Simulation summary

With HSE06 ΔSCF on r2SCAN geometries, we obtain for a metal with a share of the trapped electrons at interstitial H (charge -1; with two electrons trapped on metals) in low-density amorphous InGaZnO₄ (4.75 g/cm³) (remark: not checked against measurements; a learned potential made the glass; without the cell's charged background, about 0.2 eV higher per unit of positive charge; some sites may ionize in a larger cell; some sites include a lasting rearrangement of the glass; most sites are probably less stable than at charge +1) an In 3d BE shift vs. the defect-free film's In mean (average of 32 In sites) of -0.67 eV, an In 3d CLS (min. of 32 In sites, site BE minus average In BE in the defect-free film) of -1.74 eV, an In 3d binding energy minus its mean over In atoms in the defect-free film, highest of 32 sites where the atom in question is In of -0.02 eV, an In 3d BE shift vs. the defect-free film's In mean (average of the 6 sites with 2 O as bonded neighbors) of -0.60 eV, an In 3d BE shift vs. the defect-free film's In mean (average of the 17 sites with 3 O as bonded neighbors) of -0.65 eV and an In 3d BE shift vs. the defect-free film's In mean (average of the 6 sites with 4 O as bonded neighbors) of -0.78 eV.